| compound | space group | theory | result |
|---|---|---|---|
| Zr3FeIr2Ga2Al | Cm | r²SCAN | elastic tensor component C44 91.1 GPa; elastic tensor component C55 83.1 GPa; elastic tensor component C66 96.7 GPa; elastic tensor component C15 -1.1 GPa; elastic tensor component C25 0.2 GPa; elastic tensor component C35 -0.6 GPa |
| β-PdBi2 | - | r2SCAN+rVV10 | elastic tensor component C11 98.9 GPa; elastic tensor component C12 59.4 GPa; elastic tensor component C13 46.8 GPa; elastic tensor component C33 68.1 GPa; elastic tensor component C44 13.6 GPa; elastic tensor component C66 19.9 GPa |
| SiS (silicon(II) sulfide) | Cmc2_1 | r2SCAN+rVV10 | elastic tensor component C44 9.9 GPa; elastic tensor component C55 16.9 GPa; elastic tensor component C66 18.5 GPa |
| Ba2Sr3Si7 | P-62m | r²SCAN | elastic tensor component C11 95.4 GPa; elastic tensor component C12 31.0 GPa; elastic tensor component C13 24.1 GPa; elastic tensor component C33 104 GPa; elastic tensor component C44 30.4 GPa |
| Sr5As2P6 | C2/m | r2SCAN+rVV10 | elastic tensor component C44 35.5 GPa; elastic tensor component C55 40.6 GPa; elastic tensor component C66 33.6 GPa; elastic tensor component C15 -6.6 GPa; elastic tensor component C25 12.6 GPa; elastic tensor component C35 0.7 GPa |
| YbPtIn2 | Cmcm | r²SCAN | elastic tensor component C11 123 GPa; elastic tensor component C12 65.6 GPa; elastic tensor component C13 79.8 GPa; elastic tensor component C22 122 GPa; elastic tensor component C23 61.2 GPa; elastic tensor component C33 108 GPa |
| ZnMn3O7 | R-3 | r2SCAN+U | elastic tensor component C15 2.9 GPa |
| Y2Ru | I4/mmm | r2SCAN+rVV10 | elastic tensor component C11 173 GPa; elastic tensor component C12 20.1 GPa; elastic tensor component C13 33.5 GPa; elastic tensor component C33 85.4 GPa; elastic tensor component C44 21.0 GPa; elastic tensor component C66 20.3 GPa |
| SrRhF6 | R-3 | r²SCAN | elastic tensor component C11 22.9 GPa; elastic tensor component C12 8.9 GPa; elastic tensor component C13 12.9 GPa; elastic tensor component C33 38.0 GPa; elastic tensor component C44 18.7 GPa; elastic tensor component C14 -7.3 GPa |
| MgMn2O4 | I41/a | r2SCAN+U | elastic tensor component C11 247 GPa; elastic tensor component C12 93.9 GPa; elastic tensor component C13 137 GPa; elastic tensor component C33 222 GPa; elastic tensor component C44 90.0 GPa; elastic tensor component C66 32.4 GPa |
| Ag4Au3In2 | C2/m | r²SCAN | elastic tensor component C44 43.3 GPa; elastic tensor component C55 23.9 GPa; elastic tensor component C66 34.9 GPa; elastic tensor component C15 4.7 GPa; elastic tensor component C25 7.7 GPa; elastic tensor component C35 -10.6 GPa |
| Sr3Gd4O9 | R3 | r²SCAN | elastic tensor component C15 2.3 GPa |
| YbH2 | P63/mmc | r²SCAN | elastic tensor component C11 129 GPa; elastic tensor component C12 65.9 GPa; elastic tensor component C13 29.1 GPa; elastic tensor component C33 96.8 GPa; elastic tensor component C44 51.5 GPa |
| C16H40Br6Mg4O5 | I-4 | r2SCAN+rVV10 | elastic tensor component C16 0.3 GPa |
| YMnO3 (yttrium manganate) | P2_1/m | r2SCAN+U | elastic tensor component C46 18.1 GPa |
| Rb5Au3O2 | Pbam | r2SCAN+rVV10 | elastic tensor component C11 39.8 GPa; elastic tensor component C12 23.0 GPa; elastic tensor component C13 10.8 GPa; elastic tensor component C22 46.3 GPa; elastic tensor component C23 10.3 GPa; elastic tensor component C33 50.1 GPa |
| H3B3O6 | Pnma | r2SCAN+rVV10 | elastic tensor component C44 1.7 GPa; elastic tensor component C55 25.8 GPa; elastic tensor component C66 3.4 GPa |
| Pt5AgZn6 | Cmmm | r²SCAN | elastic tensor component C44 77.3 GPa; elastic tensor component C55 76.0 GPa; elastic tensor component C66 97.9 GPa |
| V3W3Al2 | Pmm2 | r²SCAN | elastic tensor component C11 399 GPa; elastic tensor component C12 127 GPa; elastic tensor component C13 129 GPa; elastic tensor component C22 409 GPa; elastic tensor component C23 125 GPa; elastic tensor component C33 396 GPa |
| Ti4Ta2Ga3C3 | C2/c | r²SCAN | elastic tensor component C11 337 GPa; elastic tensor component C12 73.0 GPa; elastic tensor component C13 96.5 GPa; elastic tensor component C22 335 GPa; elastic tensor component C23 96.8 GPa; elastic tensor component C33 294 GPa |
| Cu4Au3Zn2 | P-1 | r²SCAN | elastic tensor component C44 30.1 GPa; elastic tensor component C55 26.8 GPa; elastic tensor component C66 45.6 GPa; elastic tensor component C14 3.7 GPa; elastic tensor component C15 -19.2 GPa; elastic tensor component C16 2.1 GPa |
| C6H4BCl3N2Se | C2/m | r2SCAN+rVV10 | elastic tensor component C46 0.3 GPa |
| Ca3PdN | Pm-3m | r²SCAN | elastic tensor component C11 122 GPa; elastic tensor component C12 29.0 GPa; elastic tensor component C44 26.6 GPa |
| Yb2IrGe2 | C2/m | r²SCAN | elastic tensor component C11 143 GPa; elastic tensor component C12 50.9 GPa; elastic tensor component C13 49.4 GPa; elastic tensor component C22 157 GPa; elastic tensor component C23 68.7 GPa; elastic tensor component C33 145 GPa |